Simulation summary

We ran r2SCAN on r2SCAN+rVV10 geometries on a freestanding ZrO2 membrane with (001) faces and 8 cation layers, derived from the polar oIII polymorph (Pca2_1) (P ∥ c, 1×2 cell, 1 O²⁻ moved (P− face → P+ face) per 53 Å²) (remark: not checked against measurements) and found that its γ_surf (mean of both faces) is 1.88 J/m2, its E − E(bulk monoclinic P21/c) is 441.1 meV per cation, its polymorph energy of the bulk from which the slab was cut, measured from the monoclinic (P21/c) bulk is 50.0 meV per cation and its vacuum level difference between the polar faces (positive minus negative) is -0.14 eV.

We ran LDA on r2SCAN+rVV10 geometries on a free-standing (011) slab of monoclinic (P21/c) HfO2 with 8 cation layers (HCl uptake: 1 per 37 Å² per face) (remark: not checked against measurements) and found that its γ_surf (mean of both faces, relative to the crystal and free HCl at 0 K) is 0.59 J/m2, its energy with respect to the bulk monoclinic (P21/c) phase and isolated HCl at 0 K is 170.6 meV per cation and its reaction energy per HCl taken up by the bare film (negative if exothermic) is -2.898 eV.

When a freestanding Hf0.5Zr0.5O2 membrane with (001) faces and 4 cation layers, derived from the polar oIII polymorph (Pca2_1) (P ∥ c, alt. Hf/Zr planes, F⁻ ads. on (+) face, O swapped for F on (−) face, 1 each per 26 Å²) is calculated with one-shot HSE06 on r2SCAN+rVV10 orbitals and geometries (remark: not checked against measurements), the γ_surf (mean of both faces, relative to the crystal and free HF and H2O at 0 K) is 0.98 J/m2, the total energy referenced to the monoclinic (P21/c) bulk crystal and isolated HF and H2O at T = 0 K is 472.7 meV per cation and the polymorph energy of the bulk from which the slab was cut, measured from the monoclinic (P21/c) bulk is 66.7 meV per cation.

When an unsupported (11-20) nanosheet of 10 cation layers taken from the wurtzite polymorph of GaN (P6_3mc) (before adsorption) is calculated with r2SCAN+rVV10 (remark: not checked against measurements), the γ_surf (mean of both faces) is 2.19 J/m2, the formation energy E_f with respect to bulk wurtzite (P63mc) is 391.5 meV per cation and the abs. face-to-face vacuum-level offset is 0.00 eV.